Calculated properties

With r²SCAN, we obtain for the interface between Ag3Zr and a-HfO2 (remark: a learned potential made the glass; this method failed a lab check: effective work function on HfO₂) an effective work function of 3.726 eV. Calculations on Sr-terminated SrMoO3(001) (cubic perovskite structure) with a Ru(0001) overlayer with r2SCAN+rVV10 yield a separation work of 1.45 J m⁻², an adhesion work (no more than twice the surface energy of the metal) of 1.45 J m⁻² and a contact angle of 124 degrees.